First-principles data

At the r²SCAN level, Ba2Au5Zn5 (space group Pmmm) shows a formation energy of -0.44 eV per atom.
At the r²SCAN level, Sc2NbAlB8 (space group P6/mmm) shows a formation energy of -0.71 eV per atom.
According to r²SCAN, CaPdSn4 (space group Cmmm) has a formation energy of -0.36 eV per atom.
According to r²SCAN+rVV10, LaPtSb (space group P3m1) has a formation energy of -1.31 eV per atom.
According to r²SCAN, MgPd8Te2 (space group P-1) has a formation energy of -0.35 eV per atom.
At the r²SCAN+rVV10 level, K2BaCaSb2 (space group Pmc21) shows a formation energy of -1.01 eV per atom.
According to r²SCAN, Ca2YNbO6 (space group P21/c) has a formation energy of -3.39 eV per atom.
At the r²SCAN level, Hf2Ta5Fe6 (space group R-3m) shows a formation energy of -0.10 eV per atom.